DFT results

When V5O12 [No. 44] is calculated with r2SCAN+U, the V/N is 11.6 A^3/atom.
We ran r2SCAN on BaAu7As [P4/nmm] and found that its V/N is 21.1 A^3/atom.